DFT results

| Formula | System | Method | Remark | Result |
|---|---|---|---|---|
| the reaction AlHCl2* → AlHCl* + Cl* on Ru(0001) | - | RPBE//rev-vdW-DF2 | this method puts whole depositions too far uphill | energy change of the surface reaction, each species adsorbed on its own -0.24 eV |
| gaseous PO2 | name: phosphorus dioxide | ωB97X-D3(BJ) | - | Hirshfeld partial charge on phosphorus 0.56 e; Hirshfeld charge on each O atom -0.28 e; Hirshfeld spin population on the P atom 0.55; Hirshfeld ρs per O atom 0.23 |
| InGaZnO₄ in a low-density amorphous state at 5.53 g/cm³ | O atom (bonded to 3 In and 1 Zn at 2.03 to 2.21 Å), defect-free, quenched sample 2 | r²SCAN with semicore states | such values missed their lab check; a learned potential made the glass | ¹⁷O C_Q 2.54 MHz |
| β-Si₃N₄(0001) with 6.0 NH₂/nm² and 6.0 NH/nm² | band of the antisymmetric N-H stretch of hydrogen-bonded NH2 bonded to two Si (one mode per cell) at the reacting site after the step N-MoF5* + NH3 → N-MoF4(NH2)* + HF (earlier: MoF6 binds at N-H and loses F as HF; one surface proton had also moved), 1.5 nm² cell | r²SCAN+rVV10 | the product may have lower forms | bond length averaged over the stretching bonds 1.038 Å; Cartesian force constant of the bonded pair projected onto the bond axis 31.4 eV/Å²; H···N hydrogen-bond length 1.87 Å |